Computed values

1. L10 GaTi (space group P4/mmm, tetragonal): DFT (LDA) formation enthalpy -0.54 eV per atom
2. Cd3Zn2TeSe4 (space group Imm2): DFT-r2SCAN net spin moment 0.00 μ_B/atom
3. RbBiCdTe3 (space group Cmcm): r2SCAN+rVV10 formation enthalpy -0.66 eV per atom
4. Ca-Mg-Pt compound CaMg2Pt (space group Cmcm, orthorhombic): DFT-r2SCAN calculated density 5.20 g/cm3, energy relative to competing phases -9 meV per atom, E_coh 3.47 eV per atom, density of states at the Fermi energy 0.55 per eV per atom